DFT results

| Crystal | Case | Theory | Remark | Reactant complex energy with respect to the isolated molecule and the empty glass [eV] |
|---|---|---|---|---|
| Ta$_{2}$O$_{5}$ glass | reaction Ta-O + H2S → Ta-SH + H-O of one molecule with one Ta-O bond, breaking one 1.84 Å bond, chosen for its low saddle-point energy, between an attacked Ta with 6 O ligands and a leaving O linking 2 Ta at an angle of 141° | PBE0-D3(BJ) on r2SCAN+rVV10 geometries | not checked against measurements; a learned potential made the glass; other bonds change too; the search is unsure in glasses with a metal | -0.03 |
| borophosphosilicate glass (Si$_{28}$B$_{6}$P$_{4}$O$_{75}$, B:P:Si = 3:2:14) | reaction B-O + HBr → B-Br + H-O of one molecule with one B-O bond, at one 1.38 Å bond between the attacked B (bonded to 3 O) and the leaving O (bonded to 1 B and 1 Si, bond angle 127°), selected for its low transition state | PBE0-D3(BJ) on r2SCAN+rVV10 geometries | not checked against measurements; the glass is a bond-switching model | -0.53 |
| GeSe glass | reaction Ge-Se + HF → Ge-F + H-Se of one molecule with one Ge-Se bond, single typical site: bond length 2.4 Å, Ge under attack with 4 Se neighbors, departing Se with 2 Ge neighbors and a bond angle of 98° | r2SCAN on r2SCAN+rVV10 geometries | not checked against measurements; a learned potential made the glass | -0.10 |
| amorphous GeS2 | reaction Ge-S + H2S → Ge-SH + H-S of one molecule with one Ge-S bond, at one 2.26 Å bond picked as typical, with the attacked Ge bonded to 4 S, and the leaving S to 2 Ge at an angle of 82° to the bond | r2SCAN on r2SCAN+rVV10 geometries | not checked against measurements; a learned potential made the glass | 1.07 |